At the r²SCAN level, interstitial H in amorphous In-Ga-Zn oxide (In:Ga:Zn = 1:3:2) (mean over O sites bonded to 1 In + 3 Zn) (remark: a learned potential made the glass; not checked against measurements) shows a ΔE relative to the O-site average, q = +1 of -0.24 eV. According to r²SCAN, oxygen vacancy, low-density amorphous InGaZnO$_{4}$, 5.53 g/cc (mean over O sites coordinated by 2 Ga and 2 Zn) (remark: a learned potential made the glass; not checked against measurements) has a ΔE relative to the O-site average, q = +2 of 0.00 eV. At the r²SCAN level, interstitial H in a non-crystalline In-Ga-Zn mixed oxide (In:Ga:Zn = 1:1:2 by moles of metal) (average for O sites with 1 In, 1 Ga and 2 Zn nearest neighbors) (remark: a learned potential made the glass; not checked against measurements) shows a ΔE relative to the O-site average, q = +1 of 0.10 eV. At the r²SCAN level, interstitial H in amorphous In-Ga-Zn oxide (In:Ga:Zn = 1:2:1) (mean over O sites bonded to 2 In + 1 Ga + 1 Zn) (remark: a learned potential made the glass; not checked against measurements) shows a ΔE relative to the O-site average, q = +1 of -0.01 eV. At the r²SCAN level, vacant O site in amorphous Ga–Zn oxide (Ga:Zn = 1:1) (mean over O sites coordinated by 1 Ga and 3 Zn) (remark: a learned potential made the glass; not checked against measurements) shows a ΔE relative to the O-site average, q = +2 of 0.03 eV. At the r²SCAN level, vacant O site in amorphous In–Zn oxide (In:Zn = 1:3) (mean over O sites coordinated by 3 In and 1 Zn) (remark: a learned potential made the glass; not checked against measurements) shows a ΔE relative to the O-site average, q = +2 of -0.04 eV. According to r²SCAN, interstitial hydrogen in amorphous indium zinc oxide (In:Zn = 1:1) (mean over O sites coordinated by 1 In and 2 Zn) (remark: a learned potential made the glass; not checked against measurements) has a ΔE relative to the O-site average, q = +1 of -0.26 eV. According to r²SCAN, oxygen vacancy (V_O) in amorphous indium gallium zinc oxide with In:Ga:Zn = 1:1:4 (average over O sites having 3 Zn–O bonds) (remark: a learned potential made the glass; not checked against measurements) has a ΔE relative to the O-site average, q = +2 of -0.15 eV.